DFT results

| crystal | symmetry | system | theory | remark | result |
|---|---|---|---|---|---|
| Li₂SrGeSe₄ | I4̄2m, no. 121 | - | GGA-PBEsol | - | reciprocal of the direction-averaged inverse hole effective mass 0.577 m_e; median energy of optical transitions 5.138 eV |
| MgSc₂O₄ | Cmce, no. 64 | in the unit cell of MgLu₂O₄ | AM05 | doubtful | reciprocal of the direction-averaged inverse hole effective mass 1.152 m_e |
| SiH₃F₂NOS | P1̄, no. 2 | at 0.5 GPa | HSE06+D3 | doubtful | reciprocal of the direction-averaged inverse hole effective mass 3.075 m_e |
| Ca₂NCl | R3̄m, no. 166 | - | r2SCAN meta-GGA | doubtful | reciprocal of the direction-averaged inverse hole effective mass 2.558 m_e |
| CS₂ | P4₂/mnm, no. 136 | - | r²SCAN+rVV10 | doubtful | reciprocal of the direction-averaged inverse hole effective mass 1.156 m_e |
| C₁₂H₈AgN₅Se₃ | C2, no. 5 | - | DFT-LDA | - | reciprocal of the direction-averaged inverse hole effective mass 0.454 m_e |
| LiIrS₂ | P3̄m1, no. 164 | - | r2SCAN meta-GGA | - | reciprocal of the direction-averaged inverse hole effective mass 0.774 m_e; G_H 46.46 GPa; Young's modulus (Voigt–Reuss–Hill average) 117.1 GPa; C11 211.0 GPa; C12 66.44 GPa |
| WMoTe₄ | Amm2, no. 38 | - | rev-vdW-DF2 | doubtful | reciprocal of the direction-averaged inverse hole effective mass 1.680 m_e |
| C₂₆H₃₄N₄ | P1̄, no. 2 | at 2 GPa | rVV10 | - | reciprocal of the direction-averaged inverse hole effective mass 1.332 m_e |
| LiLaTe2 | R-3m | - | WC | - | reciprocal of the direction-averaged inverse hole effective mass 0.597 m_e |
| C₁₀H₂F₄O₂Te | P1̄, no. 2 | - | r²SCAN+rVV10 | doubtful | reciprocal of the direction-averaged inverse hole effective mass 5.970 m_e |
| CIN | R3m, no. 160 | - | r²SCAN+D3(BJ)-ATM+SOC | - | reciprocal of the direction-averaged inverse hole effective mass 1.563 m_e |
| wurtzite-stannite Cu₂ZnGeS₄ | - | uniaxial strain ∥ [010]: +0.8% | GGA-PBEsol | - | reciprocal of the direction-averaged inverse hole effective mass 0.340 m_e; strain-induced change in total energy 0.314 meV/atom; uniaxial tensile stress (negative in compression) 0.770 GPa |
| Ag6AsPS6 | R3 | at 0.5 GPa | GGA-PBEsol | - | reciprocal of the direction-averaged inverse hole effective mass 0.487 m_e |
| K₂LiAgPbO₄ | Cm, no. 8 | - | GGA-PBEsol | doubtful: the gap is so narrow that the bands may be inverted | reciprocal of the direction-averaged inverse hole effective mass 4.487 m_e |
| C₄H₁₀Br₂CuN₁₀ | P1̄, no. 2 | at 2 GPa | rVV10 | doubtful | reciprocal of the direction-averaged inverse hole effective mass 4.457 m_e |
| La₂SSe₂ | C2/m, no. 12 | - | r2SCAN meta-GGA | - | reciprocal of the direction-averaged inverse hole effective mass 1.534 m_e |
| anti-Ruddlesden–Popper Ca₄Bi₂O | - | - | r2SCAN meta-GGA | - | reciprocal of the direction-averaged inverse hole effective mass 0.230 m_e |
| AgS₂TaO₇ | Cmcm, no. 63 | - | r²SCAN+D3(BJ) | - | reciprocal of the direction-averaged inverse hole effective mass 3.731 m_e |
| NaAg₃TiTe₄ | P4̄3m, no. 215 | - | GGA-PBEsol | - | reciprocal of the direction-averaged inverse hole effective mass 0.441 m_e |
| MgPbS₂ | Pmc2₁, no. 26 | - | GGA-PBEsol | doubtful | reciprocal of the direction-averaged inverse hole effective mass 1.133 m_e |
| Ag₃AuHg₂O₈ | P1̄, no. 2 | - | TASK | doubtful | reciprocal of the direction-averaged inverse hole effective mass 3.119 m_e |
| AsCl₅ | C2/m, no. 12 | at 0.5 GPa | TASK | doubtful | reciprocal of the direction-averaged inverse hole effective mass 1.490 m_e |
| Cs₂CdClI₃ | Immm, no. 71 | - | mBJ | doubtful | reciprocal of the direction-averaged inverse hole effective mass 3.711 m_e |
| InB₃N₄ | Amm2, no. 38 | - | MS1 | - | reciprocal of the direction-averaged inverse hole effective mass 0.545 m_e |
| C11H15CuCl2N2O2 | P1 | - | DFT-LDA | - | reciprocal of the direction-averaged inverse hole effective mass 3.319 m_e |
| AsOF | P2₁, no. 4 | biaxially strained by +0.5% in the (010) plane | rev-vdW-DF2 | - | reciprocal of the direction-averaged inverse hole effective mass 1.899 m_e; strain-induced change in total energy -0.107 meV/atom; average in-plane stress (tensile positive) 0.147 GPa |
| pyrite-type PtN₂ | - | uniaxial strain ∥ [001]: +0.5% | GGA-PBEsol | doubtful | reciprocal of the direction-averaged inverse hole effective mass 0.266 m_e |
| In₂Ga₂Te₃Se₃ | Cm, no. 8 | - | AK13 | doubtful | reciprocal of the direction-averaged inverse hole effective mass 0.585 m_e |
| CAsF5N2OSe2 | P21/c | on the lattice of CAsF5N2OS2 | HISS | doubtful | reciprocal of the direction-averaged inverse hole effective mass 7.382 m_e |
| hcp Ar | - | - | LDA (VWN) | doubtful | reciprocal of the direction-averaged inverse hole effective mass 3.565 m_e |
| MgSnH6 | R-3 | - | GLLB-SC | - | reciprocal of the direction-averaged inverse hole effective mass 2.219 m_e |